Computed values

With HISS, we obtain for a silver substitutional on palladium in Pd6Cu2B in Fm-3m, #225 (substituted fraction x = 1/24) (remark: doubtful) a density of states within about 0.4 eV of the Fermi level of 0.239 states/eV per atom. With DFT-PBEsol, we obtain for Te3SeO8 in C2, #5 an elastic Debye temperature of 279.8 K.